First-principles data

| Crystal | Symmetry | System | Theory | Remark | Result |
|---|---|---|---|---|---|
| TaN | P-62m, #189 | potassium impurity atoms dissolved, rich limits set by the pure elements or spontaneous vacancies, ignoring other compounds | PBEsol on r²SCAN geometries | the same calculation in r2SCAN missed its lab check; may not be converged with the cell's size; this route is in doubt | equilibrium activation energy Q for diffusion via Ta vacancies in the Ta-rich limit, measured from its lowest-energy site 7.43 eV; equilibrium activation energy for diffusion by the Ta vacancy mechanism, relative to its most stable site (N-rich limit) 4.74 eV |
| Ta2C | P-3m1, #164 | calcium impurity atoms dissolved, rich limits set by the pure elements or spontaneous vacancies, ignoring other compounds | r2SCAN | this method missed its lab check | equilibrium activation energy Q for diffusion via Ta vacancies in the Ta-rich limit, measured from its lowest-energy site 8.40 eV; equilibrium activation energy for diffusion by the Ta vacancy mechanism, relative to its most stable site (C-rich limit) 7.30 eV |